Computed values

| Compound | Symmetry | Method | Result |
|---|---|---|---|
| ScMgGa3 | Cmcm | r2SCAN | Ga–Ga nearest-neighbor distance 2.45 Å; Mg–Ga nearest-neighbor distance 2.78 Å; Sc–Ga nearest-neighbor distance 2.96 Å |
| CaMgZnAl | F-43m | r2SCAN | optical dielectric constant (real part, 633 nm) -18; absorptive part ε2 of the complex permittivity for 633 nm light 22 |